Calculated properties

compound & symmetry & theory & Θ$_D$ (elastic) [K] \\
\hline
BeMn$_4$Os$_3$Ti$_8$ & Pm-3m & PBE & 388.3 \\